Computed values

the reaction RuH2(PF3)4(g) + 3/2 [Al(CH3)2Cl]2(g) + 1/2 H2(g) → RuAl(s) + 2 Al(CH3)3(g) + 4 PF3(g) + 3 HCl(g) was studied in RPBE//rev-vdW-DF2 (remark: this method missed its lab check, putting depositions too far uphill), where its electronic energy of reaction equals 5.26 eV, its reaction Gibbs energy at 200 °C with all gaseous species at partial pressures of 1 bar equals 0.40 eV, its reaction Gibbs energy at 300 °C with all gaseous species at partial pressures of 1 bar equals -0.53 eV and its reaction Gibbs energy at 400 °C with all gaseous species at partial pressures of 1 bar equals -1.44 eV. Within HSE06 ΔSCF on r2SCAN geometries, an O atom (of a hydroxyl; neighbours Ga at 1.92 Å (which has 4 O), Zn at 1.96 Å (4 O), Zn at 2.39 Å (5 O); H at 0.974 Å; 0.97 Å from the defect) at interstitial H (charge +1; as a hydroxyl; nearest metals Zn at 2.3 Å, Ga at 2.4 Å, Zn at 2.8 Å, Zn at 2.9 Å and Zn at 3.1 Å) in reduced-density amorphous InGaZnO4 (ρ = 5.53 g cm⁻³) (remark: a learned potential made the glass; without the cell's charged background, about 0.2 eV higher per unit of positive charge) is found to have a ΔBE(O 1s) relative to the O mean in the defect-free film of 2.10 eV. Within ωB97M-V//ωB97X-D3(BJ), dissociative electron attachment to gas-phase RuCl(OH) producing RuCl⁻ and OH (remark: not checked against measurements) is found to have a thermodynamic energy threshold E_thr at 0 K of 2.39 eV. Within ωB97M-V/SMD//B3LYP-D4, the fourth transition state in the aqueous cleavage of the Si-O bond of SiF3-OSi(OSiH3)3 (a cluster model of SiO2) by HF with H3O⁺ (3 further explicit waters, etchant at 1 mol/L, its parts already together, associative path; at this point: Si-O breaks) is found to have a Si-O Wiberg bond order (bond to the leaving group) of 0.18, an IAO net charge q(Si) of the central atom of 2.04 e and an IAO partial charge of the leaving oxygen atom of -0.85 e. Within PBE0-D3(BJ)//ωB97X-D3(BJ), Cl atom loss from gaseous Hf(GeH3)Cl3 to form Hf(GeH3)Cl2 (remark: not checked against measurements) is found to have a bond dissociation energy at 0 K of 5.38 eV. Within CCSD(T)//PBE0-D3(BJ), the gas-phase reaction ReCp(CO)2(N2) → ReCp(CO)2 + N2 (remark: not checked against measurements) is found to have a bond dissociation enthalpy at 298 K of 140.3 kJ/mol. The band of the rock of NH2 bonded to Si (7 modes per cell) at the reacting site before the step N-H* + MoF6 → N-MoF5* + HF on β-Si3N4(0001) with 6.0 NH2 and 6.0 NH per nm² (1.5 nm² cell) was studied in rev-vdW-DF2 (remark: not checked against measurements), where its out-of-plane IR intensity per cell equals 6.2 km/mol. Within r2SCAN, the point defect H(i) in wurtzite aluminium nitride (net spin 0 μB at charge +1 and 1 μB at charge 0, in a metastable form at charge 0) (remark: one charge is never the lowest (negative U); this method missed its lab check) is found to have a transition level ε(+/0) measured from the VBM of 4.38 eV and a transition level ε(+/0) measured down from the CBM of 0.52 eV. Within PBEsol ΔSCF on r2SCAN+rVV10 geometries, a C atom (bonded to 3 H and Hf, and to 2 Mo of the surface) of intact adsorbed HfCp2Me2 on pristine molybdenum (110) substrate (coverage 0.89 per nm²) (remark: its lab check passed, but had no case like this; partly dissociated, with a bond stretched by over 18%; at best metastable, as a reacted form is lower) is found to have a C 1s binding energy (referenced to the Fermi level, calibrated to one measured line) of 284.60 eV. initially bare CoSi2(111), ending in a Si-Co-Si trilayer, after adsorbing 16.4 F per nm² (1.10 nm² cell) was studied in r2SCAN+rVV10 (remark: a rebuilt layer, which a real surface needn't reach; from a provisional projection; r2SCAN+rVV10's magnetism here may be an artefact), where its ⟨ICOHP⟩ of intact Si–Co back bonds before modification (lifted surface Si bearing 3 added F) equals -2.43 eV and its ICOHP on the modified surface averaged over the intact backbonds to Co neighbors of a raised surface Si bearing 3 added F equals -3.14 eV. A Hf atom (in Cl3Hf; bonded to 3 Cl, and to 2 O of the surface) of the adsorbed product of the step HfCl4 → HfCl3* + Cl* on bare w-ZnO(10-10) (coverage 0.75 per nm²) was studied in PBEsol ΔSCF on r2SCAN+rVV10 geometries (remark: its lab check passed, but had no case like this; its calibration, in a metal, may not carry over; the product may have lower forms; less sure, as electrons probably drifted into a level that the hole pulls down; less sure for a transition metal in a compound), where its Hf 4f7/2 XPS peak position on a binding-energy scale zeroed at the adsorbate-free surface's vacuum level and calibrated with one measured line equals 22.20 eV. Within r2SCAN, InGaZnO4 (R3m) containing 3.1×10²¹ cm⁻³ of W_Ga defects (25% of Ga sites) (crystal with Ga and Zn in separate layers, periodic array of neutral dopants, at the undoped r2SCAN lattice, site symmetry m, no spin-orbit coupling) (remark: not checked against measurements; another form is close in energy, and other methods may prefer it; its carriers are neither clearly free nor bound) is found to have a ΔEV on doping (host-core aligned) of -0.122 eV, a valence-band-edge spectral weight after doping of 92 %, a W contribution to the valence band maximum of 1.1 % and a VBM spin splitting (minority − majority) of 0.049 eV. Within a collision-limit estimate on ωB97M(2)//PBE0-D3(BJ), the gas-phase reaction La(hmds)3 → La(hmds)2 + hmds (hmds: bis(trimethylsilyl)amido) (remark: not checked against measurements) is found to have a log10 of an upper bound on the high-pressure rate constant in s⁻¹ at 200 °C of -31.7, a log10 of an upper bound on the high-pressure rate constant in s⁻¹ at 300 °C of -22.2 and a log10 of an upper bound on the high-pressure rate constant in s⁻¹ at 400 °C of -15.5. The (H(i) + F(N)) complex in wurtzite gallium mononitride (charge +1, C1 symmetry, atom: the defect's F, with 2 Ga and 1 H as neighbours) was studied in r2SCAN, where its highest single-atom vibrational wavenumber with all other atoms frozen equals 438 cm⁻¹, its Einstein-oscillator wavenumber ν̃_E for one atom vibrating along its second-stiffest axis in an otherwise rigid lattice equals 371 cm⁻¹ and its lowest principal Einstein frequency of the atom with the rest of the lattice held fixed equals 133 cm⁻¹. Within HSE06 on r2SCAN+rVV10 geometries, wurtzite Al0.75Sc0.25N with Ga on 8.33% of the cation sites ((0001) film at +2% biaxial strain, one quasi-random Al32Sc12Ga4N48 cell, uniform polarization reversal through the layered hexagonal structure) is found to have a calculated VBM–CBM gap (at the transition state) of 2.95 eV. F segregant at the Σ3 (111)[1-10] STGB in bcc W (one solute atom per 0.70 nm²) was studied in PBEsol (remark: only its sign in r2SCAN was checked against measurements), where its solute-induced change in the work of separation per solute atom in the Rice-Wang model, solute staying where cleavage leaves it (negative = embrittling) equals -3.43 eV.